Computed values

We ran r2SCAN+D3(BJ)-ATM on a Pt_Lu center in monoclinic lutetium orthovanadate (No. 15) (1 of 4 replaced) and found that its substitution energy E_sub is 11.56 eV.
We ran HSE06 hybrid DFT on Te substituting for As (site 5 of 7) in InGa6As7 (Cm) (1 in 21) (remark: doubtful: it includes the strain energy of another functional's geometry) and found that its substitution energy E_sub is 1.17 eV.
When an Ag_Au center in rhombohedral intermetallic Sc₂AuAl₃ (No. 166) (1 of 8 replaced) is calculated with HSE06 hybrid DFT, the substitution energy E_sub is 1.06 eV.
When a Co_Pt center in Cr3Si-type Mo₃Pt (1 of 8 replaced) is calculated with r2SCAN+rVV10, the substitution energy E_sub is 0.82 eV.
When a Sc_Zr center (site 1 of 2) in hexagonal intermetallic ZrCuGa (No. 187) (1 of 12 replaced) is calculated with r2SCAN meta-GGA, the substitution energy E_sub is -0.03 eV.
We ran DFT (PBEsol) on a Zr_Sc center in rhombohedral Sc₂SbTe (No. 166) (1 of 14 replaced) and found that its substitution energy E_sub is 1.00 eV.
When a N_O center in tetragonal palladium oxide (1 of 16 replaced) is calculated with SevenNet-l3i5 (machine-learned potential), the substitution energy E_sub is 2.53 eV.
When a Se_Te center in tetragonal zirconium indium telluride ZrInTe (No. 129) (1 of 8 replaced) is calculated with HSE06 hybrid DFT, the substitution energy E_sub is -0.36 eV.
When Ga substituting for Si (site 3 of 4) in SiO2 (P21/c) (1 in 16) is calculated with HSE06 hybrid DFT (remark: doubtful: the cell isn't fully relaxed), the substitution energy E_sub is 6.36 eV.
When In substituting for Pt (next to 3 Se and 3 Te) in Pt5Se6Te4 (P-3m1) (1 in 20) is calculated with rVV10, the substitution energy E_sub is 0.19 eV.
We ran HSE06 hybrid DFT on an Al_Zn center (site 2 of 3) in triclinic mercury zinc telluride Hg₅Zn₃Te₈ (No. 1) (1 of 6 replaced) (remark: doubtful: it includes the strain energy of another functional's geometry) and found that its substitution energy E_sub is 0.89 eV.
We ran PET-OMAD-S (machine-learned potential) on a Ga_Al center (next to 2 Al) in triclinic intermetallic Y₃CuAl₃ (No. 2) (1 of 12 replaced) and found that its substitution energy E_sub is -0.63 eV.
We ran PET-OMat-S (machine-learned potential) on a Mg_Ag center in monoclinic sodium yttrium silver selenide NaY₂AgSe₄ (No. 10) (1 of 4 replaced) and found that its substitution energy E_sub is -1.44 eV.
We ran r2SCAN+D3(BJ) on Zn substituting for Al in Pd2Au2Al (I4/mmm) (1 in 5) and found that its substitution energy E_sub is 0.82 eV.
We ran optPBE-vdW on a P_Te center in tetragonal Li₈N₂Te (No. 109) (1 of 4 replaced) and found that its substitution energy E_sub is 1.83 eV.
We ran DFT-LDA on Zr substituting for Ti in TiAlN (I-4m2) (1 in 10) (remark: doubtful: it includes the strain energy of another functional's geometry) and found that its substitution energy E_sub is 0.38 eV.